Calculated properties

Crystal  System  Theory  Remark  Quadrupole coupling C_Q of ¹⁷O [MHz]
a-InGaZnO$_4$ (cooling rate 3 K/ps)  O atom (bonded to 2 In and 2 Ga at 1.88 to 2.41 Å), defect-free, quenched sample 7  r2SCAN with semicore states  such values missed their lab check; a learned potential made the glass  -3.96